Compound  Symmetry  Method  Bader volume averaged over Y sites [Å^3]  Bader volume averaged over Mn sites [Å^3]  Bader volume averaged over Fe sites [Å^3]
Fe<sub>3</sub>Mn<sub>9</sub>Y  C2/m  DFT (r2SCAN)  15.5  14.4  14.6